Within WC, a neutral O interstitial in θ-Al2O3 (C2/m) (30-atom cell, O-rich) (remark: doubtful: it includes the strain energy of another functional's geometry) is found to have a ΔEf of 2.27 eV.
A neutral Ag vacancy in K2AgBiSb2 (P-4m2) (24-atom cell, from the pure elements) was studied in PBEsol, where its ΔEf equals 0.59 eV.
A neutral Ga vacancy defect (Vac_Ga) (site 1 of 2) in ScGa2AlO6 (R3, no. 146) (pure-element reservoirs, 40-atom supercell) was studied in revPBE (remark: doubtful: it includes the strain energy of another functional's geometry), where its ΔEf equals 8.54 eV.
A neutral S vacancy defect (Vac_S) in Bi4SeS (P-3m1, no. 164) (pure-element reservoirs, 36-atom supercell) was studied in PBE+D3(BJ), where its ΔEf equals 1.18 eV.
Within SevenNet-l3i5 (machine-learned potential), a neutral Pd vacancy in FePtPd2Ni4 (P4mm) (32-atom cell, from the pure elements) is found to have a ΔEf of 0.89 eV.
Within r2SCAN, a neutral Si-on-Ge antisite (site 1 of 3) in Ge3Si (R-3m) (72-atom cell, Si-rich) (remark: doubtful: it includes the strain energy of another functional's geometry) is found to have a ΔEf of 0.09 eV.
A neutral In antisite on the S site (In_S) (site 1 of 2) in In4TeSeS2 (P3m1, no. 156) (pure-element reservoirs, 32-atom supercell) was studied in MACE-MPA-0+D3(BJ) (machine-learned potential), where its ΔEf equals 2.05 eV.
Within MACE-MPA-0 (machine-learned potential), a neutral Ni vacancy defect (Vac_Ni) (4-fold site) in trinickel tetrasulfide (I41/amd, no. 141) (supercell size: 28 atoms, chemical potential limit: Ni-rich) is found to have a ΔEf of 1.24 eV.